Ni4Pt4PdCo4 (space group I4/m, tetragonal) by GGA-PBEsol => net magnetization 0.9 Bohr magnetons per atom
NiRu3Mo2(11-20) surface (space group P-6m2, hexagonal), 6.8 Å thick layer by r²SCAN => net magnetization 0.1 Bohr magnetons per atom